When CCHCHCO(a) → CCHCHC(a) + O(a) on the Ir(100) facet is calculated with rev-vdW-DF2 (remark: not checked against measurements), the reaction energy (each species adsorbed separately) is 0.09 eV.
We ran PBEsol on HSE06 geometries on the Si-Mn pair (Si_Ga–Mn_Ga) in gallium(III) nitride (GaN) (charge +1, spin 2, about Cs symmetry, nucleus: Si with 4 N at 1.75 to 1.79 Å, part of the defect, 3.2 Å from the atom with the most spin) (remark: the isotropic part lacks core polarization) and found that its isotropic ²⁹Si hyperfine coupling a is -3.94 MHz and its axial ²⁹Si hyperfine coupling b (A∥ = a + 2b) is -0.43 MHz.
We ran HSE06 on the Sn-N pair (Sn_Hf–N_O) in monoclinic hafnium dioxide (charge +2, spin 1/2, on the O site with 3 Hf at a mean 2.08 Å, about C1 symmetry, nucleus: O with 3 Hf at 2.05 to 2.15 Å, 2.6 Å from the atom with the most spin) and found that its principal ¹⁷O hyperfine value (smallest in size) is -0.50 MHz, its principal ¹⁷O hyperfine value (middle in size) is -0.93 MHz, its principal ¹⁷O hyperfine value (largest in size) is -17.0 MHz and its core-polarization part of the isotropic ¹⁷O hyperfine coupling is 4.37 MHz.
We ran ωB97M(2) with measured sublimation enthalpies on the reaction Ni(Me-amd)2(g) + 4 Zn(C2H5)2(g) → Ni(s) + 4 Zn(g) + 10 C2H4(g) + 4 HCN(g) + 7 H2(g) (Me-amd: N,N'-dimethylacetamidinate) (remark: the same calculation in ωB97M-V missed its lab check) and found that its reaction enthalpy at 298 K is 14.44 eV.
When one Ar atom on pristine 2D SiO₂ (freestanding hexagonal bilayer) (at the top of the permeation barrier) is calculated with r²SCAN+rVV10, the widening of the opening (mean in-plane move of the nearest O atoms away from the guest) is 0.09 Å and the widening of the opening (mean in-plane move of the nearest Si atoms away from the guest) is 0.03 Å.
When an ordered monolayer of the carboxylic acid C19H38O2 (R-COOH → RCOO* + ½ H2, R = octadecyl) on adsorbate-free ZrN(100) is calculated with rev-vdW-DF2 (remark: not checked against measurements; a small difference, which magnifies errors), the reaction energy per added molecule (on going from 3.18 to 3.82 per nm², negative if favourable) is -5.0 eV and the reaction energy per added molecule (on going from 3.82 to 4.77 per nm², negative if favourable) is -4.0 eV.
When a bilayer of GaSe-type Ga2SeTe (Se-Ga-Ga-Te from the bottom) on SnSe2 in AbC CaaC stacking (sites lettered from the bottom, anions in capitals, strained to a common lattice) is calculated with optB86b-vdW (remark: not checked against measurements; rough, as the gap is nearly or fully closed), the electrostatic potential step (vacuum above minus below) is 497.1 mV.
When the band of the Si-H stretch of SiH bonded to three Si (2 modes per cell) beside the reacting site before the step Si2H6(g) → SiH3* + SiH3* (at two bonded surface atoms (bare Ge and bare Ge)) on otherwise H-terminated Si(110) (A_cell = 1.3 nm²) is calculated with rev-vdW-DF2, the harmonic wavenumber (intensity-weighted mean) is 2063 cm-1.
When Al(111) with adsorbed WCl₅ and no other surface species or termination layer (molecular adsorbate, areal density 0.91 nm⁻²) is calculated with rev-vdW-DF2, the shortest bond from adsorbate W to surface Al is 2.62 Å.
We ran r²SCAN ΔSCF on r²SCAN+rVV10 geometries on a C atom (bonded to 3 H and C) of intact adsorbed BuPO3H2 on non-crystalline SiO₂ carrying 4.1 fluorine atoms per nm² of surface (surface concentration Γ = 0.69 nm⁻²) (remark: not checked against measurements; one small patch, and a learned potential made the glass; the surface is metastable, as it has a lower form) and found that its core-level C 1s binding-energy shift (relative to C bonded to 3 H and C in gaseous BuPO3H2) is -0.01 eV, its initial-state part of the C 1s shift (relative to C bonded to 3 H and C in gaseous BuPO3H2) is 0.68 eV and its final-state (screening) part of the C 1s shift (relative to C bonded to 3 H and C in gaseous BuPO3H2) is -0.69 eV.
When Y at the Ge position in tetragonal germanium oxide (charge 0, spin 1/2, about Cs symmetry, nucleus: Ge with 6 O at 1.87 to 1.92 Å, 3.22 Å from the atom with the most spin) is calculated with PBEsol on HSE06 geometries, the quadrupole coupling eQVzz/h of ⁷³Ge is 17.7 MHz and the net spin on the atom (in its Voronoi cell) is -0.001 electrons.
When Sb migration by the interstitial mechanism in TaC in Fm-3m is calculated with PBEsol on r²SCAN geometries (remark: not checked against measurements), the migration barrier (in all three dimensions) is 4.44 eV, the solution energy at the highest saddle (against bulk Sb) is 17.42 eV, the energy of the true interstitial above the lowest form, where it takes a host atom's site is 3.41 eV and the migration barrier as a true interstitial, never resting on a host atom's site is 1.23 eV.
We ran harmonic transition-state theory on optB88-vdW//rev-vdW-DF2 on the Ru(acac)3* → Ru(acac)2* + acac* step on ruthenium (101̄5) bearing 5.9 adsorbed CO per nm² (1.69 nm² cell, acac: acetylacetonate) (remark: the same calculation in rev-vdW-DF2 missed its lab check on clean surfaces' barriers; any barrier to entering the layer is left out; may be too fast, as any rise to the separated fragments isn't counted) and found that its log10 of the reaction probability per collision from the gas (300 °C, if the layer doesn't block it) is 0.0.
When the reaction Ti(C6H6)2(g) + 1/3 Si3H8(g) → TiSi(s) + 2 C6H6(g) + 4/3 H2(g) is calculated with rev-vdW-DF2 (remark: this method missed its lab check, putting depositions too far uphill), the electronic reaction energy is -1.69 eV, the reaction free energy with each gas at 1 bar (200 °C) is -2.80 eV, the reaction free energy with each gas at 1 bar (300 °C) is -3.02 eV and the reaction free energy with each gas at 1 bar (400 °C) is -3.24 eV.
We ran HSE06+rVV10 on r²SCAN+rVV10 geometries on one Mg atom on free-standing monolayer 1H-MoSe2 with a vacancy of one Mo and three of its Se neighbours (cut from the upper face) (where it lands from above, in a periodic sheet of 77 atoms) and found that its highest filled level relative to the vacuum (on the atom's side) is -5.63 eV and its lowest empty level relative to the vacuum (on the atom's side) is -4.66 eV.
We ran r²SCAN+rVV10//rev-vdW-DF2 on the surface reaction HCOOH(ads) → CHOH(ads) + O(ads) on Cp-covered Rh(111) (1.3 Cp nm⁻²) (lateral cell area: 1.57 nm²) (remark: the same calculation in rev-vdW-DF2 missed its lab check on clean surfaces' barriers; any barrier to entering the layer is left out; the slab's lower magnetic state isn't used) and found that its energy of the transition state relative to the gas-phase reactant is 0.07 eV.
We ran r²SCAN on a Hf atom (bonded to 6 O at 1.99 to 2.27 Å; 3.4 Å from the defect's centre; 3.5 Å into the monoclinic HfO2(010) from the electrode's outer plane) at La on Hf's site (2.8 Å into the monoclinic HfO2(010) from the electrode's outer plane) in a stack of monoclinic HfO2(010) between TiN(001) electrodes with 3.7 more O per nm² (remark: one small model of the interface) and found that its Bader charge of Hf (ground state) is 2.65 e and its gain of electrons on the atom with a core hole (in the bands within about 1 eV of the Fermi level) is 0.24.
We ran transition-state theory with Eckart tunneling on r²SCAN-D4//ωB97X-D3(BJ) on the protolytic elimination of HF from PtF₆ + H₂O₂ to form Pt(OOH)F₅ in the gas phase (remark: the same calculation in ωB97M-V missed its lab check on rates; in ωB97M-V at 300 °C it's limited by collisions, so only an upper bound; overstated, as the saddle lies below the reactants; strong spin-orbit coupling is left out) and found that its log10 of the rate constant in cm³ molecule⁻¹ s⁻¹ (100 °C, high-pressure limit) is -9.4, its log10 of the rate constant in cm³ molecule⁻¹ s⁻¹ (200 °C, high-pressure limit) is -9.3, its log10 of the rate constant in cm³ molecule⁻¹ s⁻¹ (300 °C, high-pressure limit) is -9.3 and its log10 of the rate constant in cm³ molecule⁻¹ s⁻¹ (400 °C, high-pressure limit) is -9.3.
When an O atom (bonded to 4 Zn; 3.44 Å from the defect) at an O vacancy (charge 0; the missing O was bonded to 1 In, 2 Ga and 1 Zn; nearest metals In at 1.6 Å, Ga at 2.0 Å, Zn at 2.1 Å, Ga at 2.2 Å and Zn at 3.6 Å) in amorphous In-Ga-Zn oxide (In:Ga:Zn = 1:3:2) is calculated with HSE06 on r²SCAN geometries (remark: such values missed their lab check; a learned potential made the glass), the quadrupole coupling C_Q of ¹⁷O is -2.12 MHz.
We ran harmonic transition-state theory on optB88-vdW//rev-vdW-DF2 on RhF₆(ads) → RhF₅(ads) + F(ads) on Si-terminated RhSi(011), MnP structure with axes b < a < c, at an I precoverage of 7.6 nm⁻² (lateral cell area: 1.58 nm²) (remark: the same calculation in rev-vdW-DF2 missed its lab check on clean surfaces' barriers; the layer rearranges into a higher form than its reference, and a lower one may exist; may be too fast, as any rise to the separated fragments isn't counted) and found that its log10 of the forward rate constant in s⁻¹ (200 °C) is 9.8, its log10 of the forward rate constant in s⁻¹ (300 °C) is 10.3 and its log10 of the forward rate constant in s⁻¹ (400 °C) is 10.6.
We ran LDA + Kubo-Greenwood on PBEsol geometries on a random distribution of Cu on the Si sublattice of nickel disilicide (NiSi₂) in Fm3̄m, no. 225 (concentration 18% on the silicon sublattice, 12.1 per 100 sites overall, frozen ions, orientationally averaged) (remark: over 15% unsure, as the sampled cells differ) and found that its residual resistivity is 43.6 μΩ cm and its residual resistivity per defect concentration is 3.6 μΩ cm per % of sites.
We ran r²SCAN+rVV10//rev-vdW-DF2 on H₂/PtSi(011) (b < a < c setting, Si-terminated) with 6.3 Cl/nm² preadsorbed (lateral cell area: 1.58 nm²) (remark: the same calculation in rev-vdW-DF2 missed its lab check on clean surfaces) and found that its adsorption energy (negative if bound) is -0.03 eV.
We ran r²SCAN molecular dynamics on a PKA on the Si sublattice of carborundum (SiC) in P6₃mc, no. 186 (4H polytype, PKA on one of the inequivalent sites with 4 C nearest neighbors, 192-atom supercell at 0 K, recoil along [1 -0.61 -0.39 0.7], 33° from the direction to a bonded neighbor, impact parameter 0.7 Å with the Si atom 3.0 Å ahead, single trajectory at a PKA energy of 88.7 eV) and found that its number of vacant C sites left is 1, its number of vacant Si sites left is 0.00, its number of atoms left out of place (interstitial, shifted or on another element's site) is 3, its number of atoms that took a like atom's site is 0.00 and its final distance of the struck atom from its site is 0.0 Å.
We ran r²SCAN on C on B's site next to a vacancy of N in h-BN in P63/mmc (at the measured lattice, charge 0) (remark: such values missed their lab check) and found that its initial-state N 1s binding-energy shift from the perfect crystal (one atom 1.8 Å from the defect's centre) is 0.95 eV, its initial-state N 1s binding-energy shift from the perfect crystal (one atom 1.9 Å from the defect's centre) is 0.90 eV, its initial-state N 1s binding-energy shift from the perfect crystal (mean over 2 atoms 2.5 Å from the defect's centre) is 0.35 eV, its initial-state N 1s binding-energy shift from the perfect crystal (one atom 3.2 Å from the defect's centre) is -0.25 eV, its initial-state N 1s binding-energy shift from the perfect crystal (one atom 3.3 Å from the defect's centre, the lower in value of 2 sorts there) is -0.26 eV and its initial-state N 1s binding-energy shift from the perfect crystal (one atom 3.3 Å from the defect's centre, the higher in value of 2 sorts there) is -0.19 eV.
When a C atom (in C2H6N; bonded to 3 H and N; one of 2 alike) of the adsorbed product of the step Ta(NMe2)5 → Ta(NMe2)4* + NMe2* on bare TiO₂ anatase (101) surface (surface concentration Γ = 0.86 nm⁻²) is calculated with r²SCAN on r²SCAN+rVV10 geometries (remark: the product may have lower forms), the Bader charge of C (ground state) is 0.38 e, the Bader charge of C (with the core hole, counting its charge) is -0.74 e, the adsorbate's gain of Bader electrons with the core hole (which overstates the charge transfer) is 0.27 and the range of the initial-state C 1s shifts over the like atoms (highest less lowest) is 0.07 eV.
When the removal of one surface atom as GeF2(g) on F-exchanged Ge(100)-(2×1):Cl (one Cl per dimer atom) with 6.3 Cl per nm² converted to F (A = 1.28 nm² per surface cell) is calculated with r²SCAN+rVV10 (remark: not checked against measurements; an upper bound), the removal energy (at the easiest site found, with any ligands taken from the surface) is 2.93 eV.
When SiIN(C(CH3)(NCH(CH3)2))(CH(CH3)2) adsorbed on Ni/Si-terminated NiSi(010) (axes b < a < c) is calculated with rev-vdW-DF2, the shortest bond from adsorbate N to surface Si is 1.84 Å, the shortest bond from adsorbate Si to surface Si is 2.35 Å, the shortest bond from adsorbate I to surface Ni is 2.81 Å, the longest C-C bond length within the adsorbate is 1.53 Å, the longest C-N bond length within the adsorbate is 1.50 Å and the N-Si bond length within the adsorbate is 1.89 Å.
We ran HSE06 on Ga on P's site in zinc-blende InP in F-43m (charge -1, spin 1/2, about C1 symmetry, nucleus: Ga with 4 In at 2.52 to 2.68 Å, part of the defect and with the most spin) (remark: the isotropic part lacks core polarization) and found that its principal ⁶⁹Ga hyperfine value (smallest in size) is 106 MHz, its principal ⁶⁹Ga hyperfine value (middle in size) is -147 MHz and its principal ⁶⁹Ga hyperfine value (largest in size) is -148 MHz.
When the second transition state in the aqueous cleavage of the Si-N bond of Si(OH)3-NH2 (a cluster model of silicon nitride) by HF2⁻ (2 further explicit waters, etchant at 1 mol/L, associative path; at this point: Si-N breaks) is calculated with B3LYP-D4/C-PCM, the Si-N distance (bond to the leaving group) is 2.659 Å and the magnitude of the imaginary frequency is 93 cm-1.
We ran LAK on r²SCAN geometries on an O atom (bonded to 1 Ga and 3 Zn; 2.78 Å from the defect) at interstitial H (charge -1; as H on metal; nearest metals Zn at 1.8 Å, Zn at 1.8 Å, Zn at 2.5 Å, Zn at 2.7 Å and In at 3.0 Å) in amorphous oxide with a metal composition of In:Ga:Zn = 1:1:2 (remark: such values missed their lab check; a learned potential made the glass; usually not the lowest form at this charge) and found that its quadrupole coupling C_Q of ¹⁷O is -2.58 MHz.
We ran HISS on S at the O position in ordered Hf₀.₅Zr₀.₅O₂ in Pc, no. 7 (O site, CN = 1 Hf + 2 Zr, ⟨d⟩ = 2.11 Å, M = 0 μB (q = 0) and 1 μB (q = -1), metastable geometry for q = 0) (remark: from an extrapolated curve; such barriers missed their lab check, and real ones can be far lower) and found that its classical capture barrier from the configuration-coordinate curves (electron capture at charge 0) is 0.03 eV and its Marcus capture barrier (electron capture at charge 0) is 0.04 eV.
We ran r²SCAN+rVV10 on a single Ti adatom on monolayer MoSe2 (unreacted with the surface) (remark: this method missed its lab check) and found that its binding energy against the free atom (positive if bound) is 1.97 eV.